First-principles data

## monoclinic Hf4HgCd2TlN2 in C2/m
LDA results
E_f: -0.95 eV atom⁻¹